DFT results

With r²SCAN, we obtain for Sb substituting for Si at the coincidence interface of C54 TiSi2(001) with bcc Ta(110) (most stable site, one solute atom per 1.18 nm², matched at 6:15 surface cells, rotated by 10.7°, Ta strained by 1.6% and 0.2%, with a the shortest axis and c the longest) (remark: an idealized interface, with no sites tried inside the Ta) a distance between the antimony solute and its closest titanium neighbor of 2.74 Å, a distance between the antimony solute and its closest tantalum neighbor of 2.76 Å, a distance between the antimony solute and its closest silicon neighbor of 2.87 Å, a q_Bader of the Sb solute of -0.82 e and an atomic volume of the Sb solute (Voronoi) of 17.8 Å3.
Calculations on Sb at the coincidence interface of Mo(110) with Ti-terminated TiN(111) (most stable site, one solute atom per 0.98 nm², matched at 14:13 surface cells, rotated by 0.8°, TiN strained by 0.2% and -2.7%) with r²SCAN (remark: an idealized interface, with no sites tried inside the TiN) yield a distance between the antimony solute and its closest titanium neighbor of 2.75 Å, a distance between the antimony solute and its closest molybdenum neighbor of 2.78 Å, a distance between the antimony solute and its closest nitrogen neighbor of 3.74 Å, a q_Bader of the Sb solute of -0.87 e and an atomic volume of the Sb solute (Voronoi) of 17.1 Å3.